r²SCAN gives Ce₆WO₁₂ in No. 148 (temperature: 300) a share of the heat-carrying phonons' scattering that is by four-phonon collisions at 300 K by the Boltzmann equation in r2SCAN of 5.0 % and a free path beyond which half of the heat is carried at 300 K by the Boltzmann equation in r2SCAN of 33.5 nm.